{"compound": "R-manganese dioxide", "system": "(100) face, 18.1-Å-thick slab", "method": "HSEsol", "remark": "not the ground state; doubtful: the step to a band edge, which was taken from another method's bands, may not hold here", "calculated energy gap [eV]": 1.67, "lab value": "bulk MnO2 (β): band gap = 0.26 eV (thermal gap from intrinsic conduction, intrinsic conductivity vs temperature)"}
{"compound": "TaNbW2Si8", "space_group": "Cmm2", "system": "(010) surface, 12.0 Å film", "method": "GGA-PBEsol", "calculated energy gap [eV]": 0.00}